{"compound": "intermetallic YZrSn", "space_group": "P4/nmm, No. 129", "method": "DFT (PBEsol)", "elastic stiffness coefficient c33 [GPa]": 162.8, "elastic stiffness coefficient c44 [GPa]": 36.48, "Poisson's ratio (Hill)": 0.314, "polycrystalline longitudinal sound velocity [km s⁻¹]": 4.362, "transverse elastic wave velocity in the polycrystal [km s⁻¹]": 2.271, "θ_D^el [K]": 257.8}
{"compound": "Co2LaBGe", "space_group": "I4mm, No. 107", "method": "DFT (PBEsol)", "elastic stiffness coefficient c33 [GPa]": 136.1, "elastic stiffness coefficient c44 [GPa]": 82.44, "direction-averaged ω_p [eV]": 3.440, "ħω_p,ab [eV]": 2.617, "Drude plasma frequency for light polarized along c [eV]": 4.669, "orientationally averaged ρλ figure of merit [10⁻¹⁶ Ω m²]": 15.37}